Calculated properties

a-HfO2 with a surface OH coverage of 6.7 per nm², reaction [C6H6N]* + ZrCl4 → Cl* + [C6H6N]ZrCl3 at a full inhibitor layer of aniline (bound by aniline + OH* → C6H6N* + H2O; 4.2 per nm²), less one molecule per cell,, cell footprint 1.19 nm² by r²SCAN+rVV10 (remark: not checked against measurements; one patch of a glass that a learned potential made) => reaction energy including product desorption, relative to the separated reactants 0.21 eV
amorphous Si3N4 with 4.3×10¹⁴ cm⁻² NH2 and 4.3×10¹⁴ cm⁻² NH, reaction N-H* + Mn(EtCp)2 → N-Mn(EtCp)* + EtCpH (Mn(EtCp)2 = bis(ethylcyclopentadienyl)manganese), cell footprint 1.16 nm² by rev-vdW-DF2//r²SCAN+rVV10 (remark: r2SCAN+rVV10 missed its lab check on barriers; crowded by its periodic images; includes a change of spin, on which the methods differ by about 1 eV; its edge-sharing tetrahedra may be unusually reactive; one patch of a glass that a learned potential made; the slab has a lower form) => ΔE‡ (from the adsorbed state) 1.75 eV
bare Ge(100), with buckled dimers (p(2×2)), reaction Si2H6 → SiH3* + SiH3*, 1.28 nm² cell, gas at 10 Pa by transition-state theory on HSE06-D3(BJ)//r²SCAN+rVV10 (remark: r2SCAN+rVV10 missed its lab check on sticking probabilities; a higher saddle may lie on the way; a lower path may exist; an unconfirmed saddle; the product may have a lower form; with estimated vibrations) => log10 of the site-normalised net rate (s⁻¹) at 150 °C, parallel reactions not considered -2.2, log10 of the site-normalised net rate (s⁻¹) at 250 °C, parallel reactions not considered -1.8, log10 of the site-normalised net rate (s⁻¹) at 350 °C, parallel reactions not considered -1.5, log10 of the site-normalised net rate (s⁻¹) at 450 °C, parallel reactions not considered -1.2
clean Cu(111), tricarbonyl(trimethylenemethane)ruthenium adsorbed on a full inhibitor layer of 1-hexene (bound by BuCHCH2 → C6H11* + ½ H2; 2.7 per nm²), less one molecule per cell,, cell footprint 1.48 nm² by transition-state theory on optB88-vdW//r²SCAN+rVV10 (remark: not checked against measurements; the inhibitors move aside, over an unknown barrier; with estimated vibrations) => activation energy of non-dissociative desorption at 250 °C (Arrhenius) 0.55 eV, base-10 logarithm of the rate constant for desorption of the intact molecule in s⁻¹ at 150 °C 11.5, base-10 logarithm of the rate constant for desorption of the intact molecule in s⁻¹ at 250 °C 12.8
clean Ru(0001), TaCl5 adsorbed on a full inhibitor layer of (dimethylamino)trimethylsilane (bound by SiMe3(NMe2) → SiC5H14N* + ½ H2; 1.9 per nm²), less one molecule per cell,, cell footprint 1.57 nm² by transition-state theory on optB88-vdW//r²SCAN+rVV10 (remark: not checked against measurements; with estimated vibrations) => activation energy of non-dissociative desorption at 400 °C (Arrhenius) 3.59 eV, base-10 logarithm of the rate constant for desorption of the intact molecule in s⁻¹ at 250 °C -16.6, base-10 logarithm of the rate constant for desorption of the intact molecule in s⁻¹ at 400 °C -8.8, base-10 logarithm of the rate constant for desorption of the intact molecule in s⁻¹ at 550 °C -4.0
clean W(110), reaction MoO2(acac)2 → C10H13MoO6* + H* (by C-H scission; MoO2(acac)2 = bis(acetylacetonato)dioxomolybdenum) at a full inhibitor layer of acetylacetone (enol) (bound by Hacac → C5H7O2* + ½ H2; 2.7 per nm²), A = 1.48 nm², P = 10 Pa by transition-state theory on rev-vdW-DF2//r²SCAN+rVV10 (remark: not checked against measurements; assumes that the H is carried off; with estimated vibrations) => log10 of the site-normalised net rate (s⁻¹) at 150 °C, parallel reactions not considered -12.7, log10 of the site-normalised net rate (s⁻¹) at 250 °C, parallel reactions not considered -11.4, log10 of the site-normalised net rate (s⁻¹) at 350 °C, parallel reactions not considered -10.5
clean Co(0001), reaction Hf(NMe2)4 → C8H23HfN4* + H* (by C-H scission; Hf(NMe2)4 = tetrakis(dimethylamido)hafnium) at a full inhibitor layer of butanal (bound by butanal → C4H7O* + ½ H2; 6.1 per nm²), less one molecule per cell,, A = 1.47 nm², P = 10 Pa by transition-state theory on optB88-vdW//r²SCAN+rVV10 (remark: not checked against measurements; an unconfirmed saddle; the inhibitors move aside, over an unknown barrier; the reference layer relaxed to a lower form; with estimated vibrations) => activation energy of the reaction from the adsorbed state, from the local Arrhenius slope at 250 °C 1.76 eV, base-10 logarithm of the unimolecular rate constant from the adsorbed state in s⁻¹ at 250 °C -7.1, log10 of the reaction probability at 250 °C -19.0
OH-terminated disordered RuO2 layer on Ru(0001) at 3.8 OH/nm², modelling native ruthenium oxide, reaction Hf(NMe2)4 → C8H23HfN4* + H* (by C-H scission; Hf(NMe2)4 = tetrakis(dimethylamido)hafnium) at a full inhibitor layer of butanethiol (bound by BuSH + OH* → C4H9S* + H2O; 3.8 per nm²), cell footprint 1.57 nm² by optB88-vdW//r²SCAN+rVV10 (remark: not checked against measurements; its electronic state is in doubt; one patch of a glass that a learned potential made) => reaction energy with the products still adsorbed, referenced to the separated reactants -0.07 eV
amorphous Al2O3 (7.2 OH per nm²) after chemisorption of CoCp2 as O-Co(C5H5)* at O-H* sites with release of CpH, reaction Co(C5H5)* + H2 → CoH(C5H5)* + H* (with that H on an atom that held the fragment), cell footprint 1.11 nm² by rev-vdW-DF2//r²SCAN+rVV10 (remark: not checked against measurements; its electronic state is in doubt; one patch of a glass that a learned potential made; the precursor's own reaction is doubtful; the reference surface isn't in its lowest form; the slab has a lower form) => transition-state energy relative to the separated reactants 0.23 eV
hexagonal-phase La2O3(0001) hydroxylated to 10.0 OH groups/nm², Mo(CO)6 adsorbed, cell footprint 1.20 nm² by r²SCAN+rVV10 (remark: not checked against measurements; a lower, reacted state exists; the slab has a lower form; the surface has many forms, and lower ones may exist) => molecular adsorption energy (negative if bound) -0.55 eV
Si0.5Ge0.5(100), with OH on each dimer's Si and H on its Ge, on alternate sides of the row, reaction O-H* + MoO2Cl2 → O-MoO2Cl* + HCl at a full inhibitor layer of (dimethylamino)trimethylsilane (bound by SiMe3(NMe2) + H* → SiC3H9* + C2H7N; 3.3 per nm²), less one molecule per cell,, 1.22 nm² cell by optB88-vdW//r²SCAN+rVV10 (remark: not checked against measurements; one random arrangement of the alloy) => transition-state energy relative to the separated reactants -0.23 eV, ΔE‡ (from the adsorbed state) 0.65 eV, change in transition-state energy due to the inhibitor (inhibited − uninhibited, most favorable site on each) 0.07 eV, reaction energy with the products still adsorbed, referenced to the separated reactants -0.44 eV, reaction energy including product desorption, relative to the separated reactants -0.28 eV
clean Pt(111), H2O adsorbed on a full inhibitor layer of butanal (bound by butanal → C4H7O* + ½ H2; 5.4 per nm²), cell footprint 1.67 nm² by r²SCAN+rVV10 => change in surface dipole moment per simulation cell upon adsorption (positive when its positive end faces outward) -0.09 e Å, change in work function upon adsorption 0.11 eV, zero-point energy correction to the adsorption energy 0.10 eV, ΔS_ads (harmonic, 250 °C, 1 bar) -143 J/(mol K)
bare cubic TaN(100), distorted, tetraisopropoxohafnium adsorbed, 1.54 nm² cell by optB88-vdW//r²SCAN+rVV10 (remark: not checked against measurements; a structure isn't fully relaxed; its electronic state is in doubt; the ideal slab's distortion is peculiar to this cell) => molecular adsorption energy (negative if bound) -4.50 eV
wz-CoO(0001) with 5.7 bridging OH nm⁻², as a model of the native oxide on cobalt, reaction Mo(cht)(CO)3 → Mo(cht)(CO)2* + CO (Mo(cht)(CO)3 = tricarbonyl(cycloheptatriene)molybdenum), cell footprint 1.40 nm² by optB88-vdW//r²SCAN+rVV10 (remark: r2SCAN+rVV10 missed its lab check on barriers; an approximate top, which may be no true saddle; includes a rearrangement of the surface; the adsorbed molecule has a nearly broken bond; the saddle may be that of another motion; this method nearly closes the oxide's gap) => ΔE‡ (from the adsorbed state) 0.76 eV
bare TiN(100), reaction LaCp3 → C15H14La* + H* (by C-H scission, with the H going to the surface's N; LaCp3 = tris(cyclopentadienyl)lanthanum), 1.16 nm² cell by r²SCAN+rVV10 => H–N separation at the saddle point for the bond that forms 1.21 Å, dTS(C–H) of the bond cleaved in the reaction 1.48 Å, lower bound on ν_imag of the transition state 914 cm⁻¹
Si(100)-(2×1), with one NH2 and one H on each dimer, and every NH2 on the same side of the row, reaction N-H* + MoO2Cl2 → N-MoOCl2(OH)* at a full inhibitor layer of butanethiol (bound by BuSH + NH2* → C4H9S* + NH3; 3.4 per nm²), less one molecule per cell,, 1.18 nm² cell by r²SCAN+rVV10 => reacting H-O distance at the transition state 1.08 Å, reacting Mo-N distance at the transition state 2.26 Å, reacting N-H distance at the transition state 1.53 Å
a-WO3 surface (4.1 OH nm⁻²) representing the native oxide of tungsten, reaction O-H* + Ru(EtCp)(dmpd) → O-Ru(EtCp)* + Hdmpd (Ru(EtCp)(dmpd) = (2,4-dimethylpentadienyl)(ethylcyclopentadienyl)ruthenium), A = 1.46 nm², P = 10 Pa by transition-state theory on r²SCAN+rVV10 (remark: this method missed its lab check on sticking probabilities; a lower path may exist; one patch of a glass that a learned potential made; the saddle may be that of another motion) => log10 of the site-normalised net rate (s⁻¹) at 150 °C, parallel reactions not considered 2.8, log10 of the site-normalised net rate (s⁻¹) at 250 °C, parallel reactions not considered 3.3, log10 of the site-normalised net rate (s⁻¹) at 350 °C, parallel reactions not considered 3.5, log10 of the site-normalised net rate (s⁻¹) at 450 °C, parallel reactions not considered 3.4
bare Mo(110), reaction C2H5S* → C2H5* + S* at a full inhibitor layer of diethyl disulfide (bound by Et2S2 → 2 C2H5S*; 2.6 per nm²), 1.54 nm² cell by r²SCAN+rVV10 (remark: this method missed its lab check on layers' densities and losses) => activation energy 0.51 eV
pristine TiC(100), reaction Ru(dmbd)(CO)3 → C9H9O3Ru* + H* (by C-H scission; Ru(dmbd)(CO)3 = tricarbonyl(2,3-dimethylbutadiene)ruthenium), cell footprint 1.21 nm² by rev-vdW-DF2//r²SCAN+rVV10 (remark: r2SCAN+rVV10 missed its lab check on barriers) => ΔE‡ (from the adsorbed state) 1.42 eV, transition-state energy relative to the separated reactants -0.37 eV
a-InGaZnO4 with a surface OH coverage of 6.9 per nm², reaction Hf(OtBu)4 → Hf(OtBu)3* + OtBu* (with one of the surface's OH pulled off it and onto the Hf in the product's settled form; Hf(OtBu)4 = tetrakis(tert-butoxo)hafnium), cell footprint 2.33 nm² by HSE06-D3(BJ)//r²SCAN+rVV10 (remark: not checked against measurements; one patch of a glass that a learned potential made; the slab has a lower form) => energy of the adsorbed products relative to the separated reactants, with surface annealing -1.82 eV
amorphous SiO2 with 4.1 OH per nm², reaction [C4H10O2Si]H* + Ru(EtCp)2 → [C4H10O2Si]Ru(EtCp)* + EtCpH (Ru(EtCp)2 = bis(ethylcyclopentadienyl)ruthenium) at a full inhibitor layer of butyltrihydroxysilane (bound by Si(nBu)(OH)3 + H* → SiC4H11O2* + H2O; 2.8 per nm²), less one molecule per cell,, 1.45 nm² cell, gas at 10 Pa by transition-state theory on rev-vdW-DF2//r²SCAN+rVV10 (remark: not checked against measurements; an unconfirmed saddle; one patch of a glass that a learned potential made; the slab has a lower form; with estimated vibrations) => activation energy of the reaction from the adsorbed state, from the local Arrhenius slope at 250 °C 2.08 eV, common logarithm of the rate coefficient for the reverse process (per second) at 250 °C 3.8, log10 of the reaction probability at 250 °C -19.0
amorphous MoO3 with an OH density of 4.1 nm⁻², as a model of native Mo oxide, reaction O-H* + Ru(EtCp)(dmpd) → O-Ru(dmpd)* + EtCpH (Ru(EtCp)(dmpd) = (2,4-dimethylpentadienyl)(ethylcyclopentadienyl)ruthenium), A = 1.46 nm², P = 10 Pa by transition-state theory on rev-vdW-DF2//r²SCAN+rVV10 (remark: this method missed its lab check on sticking probabilities; a spin crossing wasn't calculated; an approximate top, which may be no true saddle; an electron probably moves on adsorption; its electronic state is in doubt; one patch of a glass that a learned potential made; the adsorbed molecule is an ion; the path was followed in a higher electronic state; with estimated vibrations) => log10 of the site-normalised net rate (s⁻¹) at 150 °C, parallel reactions not considered -3.8, log10 of the site-normalised net rate (s⁻¹) at 250 °C, parallel reactions not considered -2.7, log10 of the site-normalised net rate (s⁻¹) at 350 °C, parallel reactions not considered -2.6, log10 of the site-normalised net rate (s⁻¹) at 450 °C, parallel reactions not considered -2.4
bare NiAl(110), reaction Ru(EtCp)2 → C14H17Ru* + H* (by C-H scission; Ru(EtCp)2 = bis(ethylcyclopentadienyl)ruthenium), 0.92 nm² cell by optB88-vdW//r²SCAN+rVV10 (remark: not checked against measurements) => reaction energy with the products still adsorbed, referenced to the separated reactants -0.41 eV
clean Ir(111), MoCl5 adsorbed on a full inhibitor layer of (dimethylamino)trimethylsilane (bound by SiMe3(NMe2) → SiC5H14N* + ½ H2; 1.9 per nm²), less one molecule per cell,, cell footprint 1.59 nm² by transition-state theory on optB88-vdW//r²SCAN+rVV10 (remark: not checked against measurements; with estimated vibrations) => activation energy of non-dissociative desorption at 400 °C (Arrhenius) 3.59 eV, base-10 logarithm of the rate constant for desorption of the intact molecule in s⁻¹ at 250 °C -15.5, base-10 logarithm of the rate constant for desorption of the intact molecule in s⁻¹ at 400 °C -7.8, base-10 logarithm of the rate constant for desorption of the intact molecule in s⁻¹ at 550 °C -2.9